Computed values

When Si₂CSn (100) (space group Fmm2, #42) (16.5 Å film) is calculated with vdW-DF2 (remark: doubtful: it includes the strain energy of another functional's geometry), the surface energy is 0.8 J/m².